First-principles data

Compound; Space group; Functional; Bader partial charge averaged over Li sites [e]; Bader partial charge averaged over Tl sites [e]; Bader partial charge averaged over Cd sites [e]; Bader partial charge averaged over Br sites [e]
orthorhombic LiTl2CdBr5; Cmc21, orthorhombic; r2SCAN+rVV10; 0.89; 0.69; 1.09; -0.67